Compound	Symmetry	Functional	Remark	ΔH_mix relative to TaMnRh6 (P4/mmm) and TaMnNi6 (P4/mmm) [meV per atom]
TaMnNi3Rh3	Amm2	LDA	doubtful: it includes the strain energy of another functional's geometry	17.53